Calculated properties

Formula  Case  Theory  Remark  (0/-2) charge transition level above the a-Si3N4 VBM [eV]
arsenic substituting for a threefold-coordinated silicon atom bonded to three nitrogen atoms close to the interface of SiO2 on Si3N4  at a depth of 2.0 Å in amorphous Si3N4 from interface 1  DFT-r2SCAN  one site in one model; the glass itself may hold the carrier; the defect moves or rebonds away from this site; the same calculation in HSE06 missed its lab check  3.11